Simulation summary

Within ωB97M-V//ωB97X-D3(BJ), the gas-phase dissociative ionization e⁻ + TiCp(NH2)2 → TiCp(NH2)⁺ + NH2 + 2 e⁻ (remark: not checked against measurements) is found to have a thermodynamic threshold (T = 0 K) of 9.86 eV.

the gas-phase dissociative electron attachment e⁻ + BCl2(OSiMe3) → BCl2 + OSiMe3⁻ was studied in B2GP-PLYP-D3(BJ)//ωB97X-D3(BJ) (remark: not checked against measurements), where its thermodynamic threshold (T = 0 K) equals 3.57 eV.

the gas-phase dissociative ionization e⁻ + SnCl3(OAc) → SnCl3⁺ + OAc + 2 e⁻ was studied in PBE0-D3(BJ)//ωB97X-D3(BJ) (remark: not checked against measurements), where its thermodynamic threshold (T = 0 K) equals 12.06 eV.

Within r2SCAN-D4//ωB97X-D3(BJ), the gas-phase dissociative ionization e⁻ + In(CH2Ph)Cl2 → In(CH2Ph)Cl + Cl⁺ + 2 e⁻ (remark: not checked against measurements) is found to have a thermodynamic threshold (T = 0 K) of 16.68 eV.

the electron-attachment-induced cleavage of vapor-phase GeClI3 into neutral GeClI2 and the atomic iodine anion was studied in PBE0-D3(BJ)//ωB97X-D3(BJ) (remark: not checked against measurements), where its thermodynamic threshold (T = 0 K) equals -0.62 eV.

the electron-attachment-induced cleavage of vapor-phase SiBr3 into neutral SiBr2 and the atomic bromine anion was studied in PBE0-D3(BJ)//ωB97X-D3(BJ) (remark: not checked against measurements), where its thermodynamic threshold (T = 0 K) equals -0.90 eV.

the electron-attachment-induced cleavage of vapor-phase MoCl(OH) into neutral Mo(OH) and the atomic chlorine anion was studied in r2SCAN-D4//ωB97X-D3(BJ) (remark: not checked against measurements), where its thermodynamic threshold (T = 0 K) equals 0.66 eV.

Within r2SCAN-D4//ωB97X-D3(BJ), the electron-attachment-induced cleavage of vapor-phase HfF3 into neutral HfF2 and the atomic fluorine anion (remark: not checked against measurements; the spin-orbit correction may lower a closed shell slightly too much) is found to have a thermodynamic threshold (T = 0 K) of 3.67 eV.

Within CCSD(T)//ωB97X-D3(BJ), the gas-phase ion-pair formation e⁻ + SiMe2(OEt) → SiMe2⁻ + OEt⁺ (rearranged) + e⁻ (remark: not checked against measurements) is found to have a thermodynamic threshold (T = 0 K) of 9.64 eV.

Within PBE0-D3(BJ)//ωB97X-D3(BJ), the process e⁻ + SiF2(OH)2 → SiF2(OH)⁻ + OH (DEA, gas phase) (remark: not checked against measurements) is found to have a thermodynamic threshold (T = 0 K) of 3.77 eV.

Within PBE0-D3(BJ)//ωB97X-D3(BJ), the Cl⁻ + B(OH)2⁺ ion-pair channel of gas-phase BCl(OH)2 under electron impact (remark: not checked against measurements) is found to have a thermodynamic threshold (T = 0 K) of 8.48 eV.

the gas-phase ion-pair formation e⁻ + IrCp(CO)(N2) → Ir(CO)(N2)⁺ + Cp⁻ + e⁻ was studied in r2SCAN-D4//ωB97X-D3(BJ) (remark: not checked against measurements), where its thermodynamic threshold (T = 0 K) equals 10.27 eV.

Within B2GP-PLYP-D3(BJ)//ωB97X-D3(BJ), the electron-induced dipolar dissociation of gaseous NbH3 into H⁻ and rearranged NbH2⁺ (remark: not checked against measurements; a structure keeps a stray imaginary mode) is found to have a thermodynamic threshold (T = 0 K) of 9.19 eV.

the Br⁻ + CF2I⁺ ion-pair channel of gas-phase CF2BrI under electron impact was studied in r2SCAN-D4//ωB97X-D3(BJ) (remark: not checked against measurements), where its thermodynamic threshold (T = 0 K) equals 7.42 eV.

the gas-phase dissociative ionization e⁻ + GaCl2(OiPr) → GaCl2 + OiPr⁺ (rearranged) + 2 e⁻ was studied in PBE0-D3(BJ)//ωB97X-D3(BJ) (remark: not checked against measurements), where its thermodynamic threshold (T = 0 K) equals 9.18 eV.

the gas-phase ion-pair formation e⁻ + BMe2(SMe) → BMe2⁺ + SMe⁻ + e⁻ was studied in r2SCAN-D4//ωB97X-D3(BJ) (remark: not checked against measurements), where its thermodynamic threshold (T = 0 K) equals 8.76 eV.

the H⁻ + SbBr⁺ ion-pair channel of gas-phase SbHBr under electron impact was studied in r2SCAN-D4//ωB97X-D3(BJ) (remark: not checked against measurements), where its thermodynamic threshold (T = 0 K) equals 10.10 eV.

Within PBE0-D3(BJ)//ωB97X-D3(BJ), the GeH(NH2)2⁺ + NH2 + 2e⁻ channel in electron ionization of gas-phase GeH(NH2)3 (remark: not checked against measurements) is found to have a thermodynamic threshold (T = 0 K) of 9.87 eV.

the SnCl2⁺ + CO + 2e⁻ channel in electron ionization of gas-phase SnCl2(CO) was studied in r2SCAN-D4//ωB97X-D3(BJ) (remark: not checked against measurements), where its thermodynamic threshold (T = 0 K) equals 10.02 eV.

the gas-phase dissociative electron attachment e⁻ + CHF2CF2CH2F → CHF2CF2CHF⁻ (as loosely held pieces) + H (parent molecule: 1,1,2,2,3-pentafluoropropane) was studied in CCSD(T)//ωB97X-D3(BJ) (remark: not checked against measurements), where its thermodynamic threshold (T = 0 K) equals 1.73 eV.

Within ωB97M-V//ωB97X-D3(BJ), the gas-phase dissociative electron attachment e⁻ + Zr(OMe)3 → Zr(OMe)2 + OCH3⁻ (remark: not checked against measurements; a ground state's spin is unsure; spin-contaminated) is found to have a thermodynamic threshold (T = 0 K) of 3.62 eV.

Within CCSD(T)//ωB97X-D3(BJ), the gas-phase dissociative ionization e⁻ + BHCl → BCl⁺ + H + 2 e⁻ (remark: not checked against measurements) is found to have a thermodynamic threshold (T = 0 K) of 12.57 eV.

dissociative electron attachment to gas-phase PbCl4 yielding PbCl3⁻ + Cl was studied in B2GP-PLYP-D3(BJ)//ωB97X-D3(BJ) (remark: not checked against measurements), where its thermodynamic threshold (T = 0 K) equals -2.41 eV.

the CHFCN⁺ + F + 2e⁻ channel in electron ionization of gaseous CHF2CN (parent molecule: difluoroacetonitrile) was studied in PBE0-D3(BJ)//ωB97X-D3(BJ), where its thermodynamic threshold (T = 0 K) equals 14.31 eV.